formula; symmetry; case; functional; formation energy [eV]
SrMg6La5; C2/m, #12; neutral La vacancy defect (VLa) (site 2 of 3), 24-atom host supercell, chemical potentials taken from the elemental phases; DFT-PBEsol; 1.66
In6P2AsSb3; Pm, #6; neutral Sb antisite on the In site (SbIn) (site 1 of 6), 24-atom host supercell, chemical potentials taken from the elemental phases; DFT-r2SCAN; 1.71